Simulation summary

With DFT (PBEsol), we obtain for V$_{Zr}^{×}$ (14-fold site) in Zr$_{3}$PtN (space group Cmcm) (calculated in a cell of 30 atoms) a DOS near E$_{F}$ (about ±0.4 eV) of 0.679 states/eV per atom. With MS0, we obtain for the (11$\bar{2}$0) face of MgBiO$_{3}$ (space group R$\bar{3}$) (8.4 Å slab) an ionisation energy of 6.05 eV. With OFR2, we obtain for W$_{6}$Ag (space group C2/m) a DOS near E$_{F}$ (about ±0.2 eV) of 0.531 states/eV per atom. With WC, we obtain for the (010) surface of CaV2O6 (space group C2/c) (9.8 Å film) (remark: doubtful: it includes the strain energy of another functional's geometry) an E$_{surf}$ of 0.50 J/m^2. With SOGGA, we obtain for the (110) surface of CuSbS2 (space group C2/c) (9.8 Å film) an electron affinity (EA) of 4.49 eV. Measurements on CuSbS2 (Pnma) find an electron affinity of 3.43 eV (XPS). With HSE03, we obtain for the (100) face of MgZn$_{2}$SSe$_{2}$ (space group I$\bar{4}$m2) (9.9 Å slab) a computed VBM–CBM gap of 2.99 eV. With rVV10, we obtain for Bi$_{Re}$ in Nb$_{2}$WReSe$_{8}$ (space group Pmm2) (1 of 4 replaced) a substitution energy E$_{sub}$ of 0.61 eV. With MACE-MPA-0 (machine-learned potential), we obtain for V$_{Zn}^{×}$ (site 1 of 3) in ordered Mg$_{0.25}$Zn$_{0.75}$O (space group P2$_{1}$/m) (pure-element reservoirs, 32-atom supercell) a ΔE$_{f}$ of 3.12 eV. Calculations on P substituting for O (4-fold site) in orthorhombic LaTiO3 (space group Pnma) (1 in 24) with DFT (PBEsol) yield a substitution energy E$_{sub}$ of 5.27 eV. With BEEF-vdW, we obtain for ordered Sn$_{0.4375}$Ge$_{0.375}$Si$_{0.1875}$ (space group Pm) a computed HOMO-LUMO gap of 0.000 eV. Calculations on the (001) face of Ta$_{3}$Au$_{2}$ (space group I4/mmm) (15.2 Å slab) with EAM (force field) yield an E$_{surf}$ of 0.71 J/m^2. With DFT (PBEsol), we obtain for YSc$_{4}$ (space group I4/mmm) a formation energy of 0.06 eV/atom.